Simulation summary

formula; system; theory; remark; Rice-Wang change in the work of separation per solute atom (negative if embrittling) (solute at its most stable site on either fracture surface) [eV]
Hf-doped Cu Σ5 (210)[001] symmetric tilt grain boundary (fcc); 1 solute atom per 0.86 nm²; DFT-PBEsol; only its sign in r2SCAN was checked against measurements; 0.57